Computed values

Formula	Space group	System	Theory	Remark	Result	observed
(010) HgP₄ surface	P2₁/c, monoclinic	10.4 Å slab	PBEsol	-	electron affinity 4.5 eV	-
Mg2CdZn3O6	P31m	(10-10) surface, 14.9 Å film	PBEsol	-	surface energy 1.2 J/m2	-
TaWCN	Pmm2, orthorhombic	-	SCAN	doubtful: it includes the strain energy of another functional's geometry	formation energy -0.7 eV/atom	-
(010) GaAl₄Sb₅ surface	Imm2, orthorhombic	10.9 Å slab	LDA	doubtful: it includes the strain energy of another functional's geometry	surface energy 0.7 J/m2	-
Al₂PAs	R3m, rhombohedral	-	PBEsol	-	lattice constant a 3.945 Å; lattice constant c 19.33 Å; density 3.057 g/cm³; mean distance to the nearest neighbour 2.395 Å; shortest distance between two atoms 2.373 Å	-
CSi₃	P3m1, trigonal	-	PBE	-	lattice constant a 3.415 Å; lattice constant c 5.910 Å; density 2.678 g/cm³; mean distance to the nearest neighbour 2.038 Å; shortest distance between two atoms 1.930 Å	-
W2MoGe2Si4	C2/m	-	PET-OMat-S (machine-learned potential)	-	formation energy -0.2 eV/atom	-
(010) GeSiO₄ surface	Cc, monoclinic	13.3 Å slab	HSE06@PBE	-	calculated smallest direct gap 3.228 eV	-
hafnium titanate (HfTiO₄)	Pc, monoclinic	(010) slab, 14.7 Å slab	PBE	-	calculated smallest direct gap 2.740 eV	-
Ge₇Si₃	R3m, rhombohedral	-	PBEsol	-	lattice constant a 3.967 Å; lattice constant c 48.53 Å	-
(0001) Au₃Mg₂ surface	P-3m1, trigonal	16.8 Å slab	PBEsol	-	surface energy 0.8 J/m2	-
Sc₂AlN₃	P2₁/m, monoclinic	Ga atom occupying an Al lattice site, 1 in every 4 substituted	PBE	-	calculated widest gap near the Fermi level 0.444 eV; calculated gap between filled and empty levels 0.444 eV	-
YPtGa3	I-4m2	(100) surface, 4.1 Å film	r²SCAN	doubtful: it includes the strain energy of another functional's geometry	surface energy 1.2 J/m2	-
TaNbW₂S₈	-	neutral Ta antisite on the W site in a sheet, 36-atom simulation cell	r²SCAN	-	density of states within about 0.4 eV of the Fermi level 0.392 states/eV per atom	-
Sc₃Al₂N₅	C2/m, monoclinic	neutral N vacancy (site 1 of 3), 30-site supercell, all Δμ = 0 relative to the elemental phases	MACE-MPA-0+D3(BJ) (machine-learned potential)	-	formation energy 3.6 eV	-
PtNiGeSi	P21/m	(010) surface, 5.4 Å film	PBE	-	mean distance to the nearest neighbour 2.327 Å; distance between the film's outermost nuclei 3.693 Å; shortest distance between two atoms 2.237 Å	-
SrO10	P4/mcc	-	PBE+D3(BJ)	-	volume 13 Å³/atom	-
In2Te3	R-3m	sheet, 1 layer	LDA	-	density of states within about 0.2 eV of the Fermi level 0.425 states/eV per atom	-
ZrMoS4	P-6m2	neutral S vacancy (next to 3 Zr), 24-atom cell	PBE+D3(BJ)	-	mean outward shift of the defect site's first shell of neighbours 0.160 Å; largest shift of a host atom 0.350 Å	-
fluorite-type AuIn₂	-	-	LDA	-	density of states within about 0.2 eV of the Fermi level 0.342 states/eV per atom; mean Fermi velocity 11.77 10⁵ m/s	-
beta-Ga2O3	C2/m	(100) surface, 17.9 Å film	PBEsol+D3(BJ)	-	ionization potential 7.1 eV	-
Co2ZrSi2	I4/mmm	-	PBE	-	density of states within about 0.2 eV of the Fermi level 0.507 states/eV per atom	-
Pb₂STe	R-3m, rhombohedral	As atom occupying a Te lattice site, doped with 14.3% arsenic	HSE06	doubtful	net spin moment of the cell 1 μB	-
Si₅Ge₃	P-43m, cubic	Sb atom occupying a Si lattice site (next to 4 Si), 1 in every 40 substituted	PBE	-	substitution energy 1.0 eV	-
Hf3AlC	Cmcm	-	r²SCAN	-	formation energy -0.7 eV/atom	-
lead selenide (PbSe)	Cmcm, orthorhombic	2D slab, 4-layer stack	HSEsol	-	calculated smallest direct gap 1.361 eV	bulk PbSe (rocksalt, Fm-3m): smallest direct gap = 0.29 eV (300 K, direct)
rock-salt lithium bromide	Fm-3m, cubic	-	MS2	-	calculated widest gap near the Fermi level 6.074 eV; calculated gap between filled and empty levels 6.074 eV	band gap = 7.95 eV (NaCl structure)
SnHfGeSiO₈	Pmmm, orthorhombic	-	SevenNet-l3i5 (machine-learned potential)	-	shear modulus (Hill average) 100.6 GPa; Young's modulus (Hill average) 260.7 GPa; highest zone-centre vibration of the computed cell 878.0 cm⁻¹; Poisson's ratio (Hill average) 0.296; longitudinal speed of sound in a polycrystal 7.211 km/s; transverse speed of sound in a polycrystal 3.885 km/s	-
(110) YInN₂ surface	P4/mmm, tetragonal	9.5 Å slab	WC	doubtful: it includes the strain energy of another functional's geometry	surface energy 0.9 J/m2	-
In3NPAs	P3m1	-	LDA	-	density of states within about 0.2 eV of the Fermi level 0.115 states/eV per atom	-
zinc-blende gallium phosphide	F-43m, cubic	-	PBE+D3	-	bulk modulus 78 GPa	bulk modulus = 89.3 GPa
(001) C54 titanium disilicide surface	-	6.4 Å slab	PBE	-	work function 3.8 eV	TiSi2 (Fddd): work function = 3.95 eV